Task: estimate the HSE06 with r2SCAN's spin-orbit shift result for a GeH/arsenene heterobilayer.
Answer: computed band gap of arsenene 2.12 eV and computed band gap of GeH 1.95 eV

Task: estimate the HSE06 with r2SCAN's spin-orbit shift result for ZrS3 on MgAl2S4.
Answer: computed band gap of MgAl2S4 3.02 eV and computed band gap of ZrS3 2.01 eV

Q: What does HSE06 with r2SCAN's spin-orbit shift give for a Ca(OH)2/SnS heterobilayer?
A: The computed band gap of SnS is 2.13 eV and the computed band gap of Ca(OH)2 is 5.13 eV.

Task: estimate the HSE06 with r2SCAN's spin-orbit shift result for a PtTeS/MoxW1−xTe2 (x = 0.75) heterobilayer (remark: unreliable, as it has next to no gap).
Answer: computed band gap of Mo0.75W0.25Te2 1.33 eV and computed band gap of PtTeS 1.23 eV

Q: What does HSE06 with r2SCAN's spin-orbit shift give for a SnO/MoS2 heterobilayer?
A: The computed band gap of MoS2 is 2.07 eV and the computed band gap of SnO is 3.96 eV.

Q: What does HSE06 with r2SCAN's spin-orbit shift give for a MoTeSe/MoxW1−xTe2 (x = 0.75) heterobilayer?
A: The computed band gap of Mo0.75W0.25Te2 is 1.33 eV and the computed band gap of MoTeSe is 1.59 eV.

Task: estimate the HSE06 with r2SCAN's spin-orbit shift result for InOCl on ZrSe3.
Answer: computed band gap of ZrSe3 1.22 eV and computed band gap of InOCl 4.25 eV

Task: estimate the HSE06 with r2SCAN's spin-orbit shift result for a ZrS2/MoTe2 heterobilayer (remark: unreliable, as it has next to no gap).
Answer: computed band gap of MoTe2 1.37 eV and computed band gap of ZrS2 1.98 eV

Q: What does HSE06 with r2SCAN's spin-orbit shift give for a GeBi2Te4/SnSe2 heterobilayer?
A: The computed band gap of SnSe2 is 1.45 eV.

Q: What does HSE06 with r2SCAN's spin-orbit shift give for a LaOCl/HgI2 heterobilayer?
A: The computed band gap of HgI2 is 2.56 eV and the computed band gap of LaOCl is 5.90 eV.

Task: estimate the HSE06 with r2SCAN's spin-orbit shift result for a LaOI/Sb2Te3 heterobilayer.
Answer: computed band gap of Sb2Te3 0.718 eV and computed band gap of LaOI 4.50 eV

Task: estimate the HSE06 with r2SCAN's spin-orbit shift result for a MoTe2/BiTeBr heterobilayer (remark: unreliable, as it has next to no gap).
Answer: computed band gap of BiTeBr 1.41 eV and computed band gap of MoTe2 1.37 eV

Q: What does HSE06 with r2SCAN's spin-orbit shift give for a MoSTe/PtSSe heterobilayer?
A: The computed band gap of PtSSe is 2.11 eV and the computed band gap of MoSTe is 1.49 eV.

Task: estimate the HSE06 with r2SCAN's spin-orbit shift result for a PbI2/GeH heterobilayer.
Answer: computed band gap of GeH 1.95 eV and computed band gap of PbI2 2.54 eV

Task: estimate the HSE06 with r2SCAN's spin-orbit shift result for a HfNCl/SiH heterobilayer.
Answer: computed band gap of SiH 2.91 eV and computed band gap of HfNCl 3.37 eV

Q: What does HSE06 with r2SCAN's spin-orbit shift give for an InSe/WS2 heterobilayer?
A: The computed band gap of WS2 is 2.04 eV and the computed band gap of InSe is 2.39 eV.

Task: estimate the HSE06 with r2SCAN's spin-orbit shift result for a PtTeSe/PtSTe heterobilayer.
Answer: computed band gap of PtSTe 1.23 eV and computed band gap of PtTeSe 1.13 eV

Task: estimate the HSE06 with r2SCAN's spin-orbit shift result for a MoTeSe/HfS2 heterobilayer.
Answer: computed band gap of HfS2 2.01 eV and computed band gap of MoTeSe 1.59 eV

Task: estimate the HSE06 with r2SCAN's spin-orbit shift result for a MoS2/WSe2 heterobilayer.
Answer: computed band gap of WSe2 1.72 eV and computed band gap of MoS2 2.07 eV

Q: What does HSE06 with r2SCAN's spin-orbit shift give for a PtSeTe/ZrS2 heterobilayer (remark: unreliable, as it has next to no gap)?
A: The computed band gap of ZrS2 is 1.98 eV and the computed band gap of PtSeTe is 1.13 eV.

Task: estimate the HSE06 with r2SCAN's spin-orbit shift result for an InSe/ZrNI heterobilayer.
Answer: computed band gap of ZrNI 1.17 eV and computed band gap of InSe 2.39 eV

Task: estimate the HSE06 with r2SCAN's spin-orbit shift result for a MoxW1−xS2 (x = 0.75)/MoTe2 heterobilayer.
Answer: computed band gap of MoTe2 1.37 eV and computed band gap of Mo0.75W0.25S2 2.06 eV

Task: estimate the HSE06 with r2SCAN's spin-orbit shift result for a BN/PtTeS heterobilayer.
Answer: computed band gap of PtTeS 1.23 eV and computed band gap of BN 5.65 eV

Q: What does HSE06 with r2SCAN's spin-orbit shift give for WSeTe on ZrSeS (remark: unreliable, as it has next to no gap)?
A: The computed band gap of ZrSeS is 1.38 eV and the computed band gap of WSeTe is 1.49 eV.

Q: What does HSE06 with r2SCAN's spin-orbit shift give for a MoSe2/GaSe heterobilayer?
A: The computed band gap of GaSe is 2.98 eV and the computed band gap of MoSe2 is 1.79 eV.

Q: What does HSE06 with r2SCAN's spin-orbit shift give for PtSe2 on Mo0.75W0.25Se2?
A: The computed band gap of Mo0.75W0.25Se2 is 1.78 eV and the computed band gap of PtSe2 is 1.74 eV.

Q: What does HSE06 with r2SCAN's spin-orbit shift give for CF on Mo0.25W0.75Te2?
A: The computed band gap of Mo0.25W0.75Te2 is 1.22 eV and the computed band gap of CF is 4.91 eV.

Task: estimate the HSE06 with r2SCAN's spin-orbit shift result for a BiClTe/SnSe2 heterobilayer.
Answer: computed band gap of SnSe2 1.45 eV and computed band gap of BiClTe 1.54 eV

Task: estimate the HSE06 with r2SCAN's spin-orbit shift result for PtTeSe on MoSSe.
Answer: computed band gap of MoSSe 1.94 eV and computed band gap of PtTeSe 1.13 eV

Task: estimate the HSE06 with r2SCAN's spin-orbit shift result for SnS on TiNBr (remark: unreliable, as it has next to no gap).
Answer: computed band gap of TiNBr 1.60 eV and computed band gap of SnS 2.13 eV

Q: What does HSE06 with r2SCAN's spin-orbit shift give for ZrSe3 on MoS2?
A: The computed band gap of MoS2 is 2.07 eV and the computed band gap of ZrSe3 is 1.22 eV.

Task: estimate the HSE06 with r2SCAN's spin-orbit shift result for a MoxW1−xSe2 (x = 0.25)/ZrS2 heterobilayer.
Answer: computed band gap of ZrS2 1.98 eV and computed band gap of Mo0.25W0.75Se2 1.74 eV